{"compound": "GeS2 glass", "system": "reaction S-S + NH3 → S-NH2 + H-S of one molecule with one S-S bond, at one typical 2.02 Å bond, attacked S bonded to 1 S and 1 Ge, leaving S bonded to 1 S and 1 Ge at 105° to the bond", "method": "r2SCAN on r2SCAN+rVV10 geometries", "remark": "barely checked against measurements; a learned potential made the glass; probably about 0.2 eV too low, to judge by coupled cluster on molecules; the highest of 2 saddles", "energy of the transition state with respect to the separated reactants (free molecule and glass) [eV]": 2.56, "barrier to reaction from the molecule's energetically most favourable state beside the bond [eV]": 2.70}
{"compound": "hydrogenated amorphous silicon carbonitride (a-SiCN:H, 21 at.% H, Si46N32C26H28 cell)", "system": "reaction Si-H + HBr → Si-Br + H2 of one molecule with one Si-H bond, one 1.49-Å bond, selected as giving a low product energy, whose attacked Si carries 1 H, 2 N and 1 C and whose leaving H carries 1 Si", "method": "PBE0-D3(BJ) on r2SCAN+rVV10 geometries", "remark": "barely checked against measurements; the glass is a bond-switching model; this glass's gap and easiest reactions may be those of defects; probably about 0.2 eV too low, to judge by coupled cluster on molecules", "energy of the transition state with respect to the separated reactants (free molecule and glass) [eV]": 0.96, "barrier to reaction from the molecule's energetically most favourable state beside the bond [eV]": 1.21}
{"compound": "WO3 glass", "system": "reaction W-O + H2S → W-SH + H-O of one molecule with one W-O bond, single typical site: bond length 2.02 Å, W under attack with 5 O neighbors, departing O with 2 W neighbors and a bond angle of 170°", "method": "PBE0-D3(BJ) on r2SCAN+rVV10 geometries", "remark": "barely checked against measurements; a learned potential made the glass; its cells are open ones, with large voids; probably about 0.2 eV too low, to judge by coupled cluster on molecules; the search is unsure in glasses with a metal; the attacked bond doesn't fully break", "energy of the transition state with respect to the separated reactants (free molecule and glass) [eV]": 0.36}
{"compound": "Si0.5Ge0.5(100)-(2×1) surface, each dimer atom capped by one Cl", "system": "etch step (*Si)GeCl3 + Cl(g) → *Si• + GeCl4(g) (Cl• breaking the last Ge-Si back bond, from the Ge side; once the site has reacted with 2 Cl2), initial Ge site coordination: 3 Cl at 2.17/2.18/2.19 Å + 1 Si at 2.53 Å, A_cell = 1.22 nm²", "method": "RPBE//r2SCAN+rVV10", "remark": "r2SCAN+rVV10 missed its lab check on barriers; a lower path may exist; includes the strain of a crowded layer; one random arrangement of the alloy; semilocal DFT tends to lower or remove radicals' barriers; without the halogen atom's spin-orbit coupling", "transition-state energy vs. reactants at infinite separation [eV]": 0.33}
{"compound": "amorphous SiC:H with a hydrogen content of 42 at.% (simulation cell Si40C44H60)", "system": "reaction Si-Si + CH3OH → Si-OCH3 + H-Si of one molecule with one Si-Si bond, mean value for 3 representative bonds", "method": "rev-vdW-DF2 on r2SCAN+rVV10 geometries", "remark": "barely checked against measurements; the glass is a bond-switching model; probably about 0.2 eV too low, to judge by coupled cluster on molecules; many such bonds gave no path", "energy of the transition state with respect to the separated reactants (free molecule and glass) [eV]": 2.74, "barrier to reaction from the molecule's energetically most favourable state beside the bond [eV]": 1.59}
{"compound": "hydroxylated β-Ga2O3(010) with 5.8 terminal and 5.8 bridging OH/nm²", "system": "reaction O-GaEt2* + O3 → O-GaEt(CH2CH2-OOOH)* (oxidant's insertion; following O-H* + GaEt3 → O-GaEt2* + C2H6; the grafted Ga is bonded to one O and one OH of the surface), 1.37 nm² simulation cell", "method": "HSE06-D3(BJ)//r2SCAN+rVV10", "remark": "not checked against measurements; a higher saddle may lie on the way; a lower path may exist; one determinant describes ozone poorly", "saddle-point energy relative to the separated reactants [eV]": 0.30, "backward reaction barrier [eV]": 2.47}
{"compound": "Br-terminated Si(100)-(2×1), one Br per dimer atom", "system": "etch step (*Si)2SiBr2 + Cl(g) → (*Si)SiBr2Cl + *Si• (Cl• breaking the Si-Si back bond; once the site has reacted with 1 Br2), in-plane supercell area: 1.18 nm2", "method": "rev-vdW-DF2//r2SCAN+rVV10", "remark": "r2SCAN+rVV10 missed its lab check on barriers; includes the strain of a crowded layer; its electronic state is in doubt; one ligand starts as a bridge to another atom; other bonds change too; semilocal DFT tends to lower or remove radicals' barriers; without the halogen atom's spin-orbit coupling", "transition-state energy vs. reactants at infinite separation [eV]": -0.45}
{"compound": "MgSiO3 glass", "system": "reaction Mg-O + H2 → Mg-H + H-O of one molecule with one Mg-O bond, low-product bond of 2.02 Å, the attacked Mg in 5-fold O coordination, the leaving O linked to 1 Si and 2 Mg at 91° and 137° to the bond", "method": "PBE0-D3(BJ) on r2SCAN+rVV10 geometries", "remark": "barely checked against measurements; a learned potential made the glass; other bonds change too; probably about 0.2 eV too low, to judge by coupled cluster on molecules; the search is unsure in glasses with a metal; counted from a lower form of the glass", "energy of the transition state with respect to the separated reactants (free molecule and glass) [eV]": 2.18}